Si4AsN3O2 [P1] (P1 order with 42% unlike pairs) was studied in HSE12 (remark: doubtful: it includes the strain energy of another functional's geometry), where its relative energy vs. the P1 ordering with 54% heteroatomic pairs equals -24.12 meV/atom.
Within DFT (LDA), SrAs2Se3S [P1] (P1 order with 41% unlike pairs) (remark: doubtful: it includes the strain energy of another functional's geometry) is found to have a relative energy vs. the P1 ordering with 54% heteroatomic pairs of 7.258 meV/atom.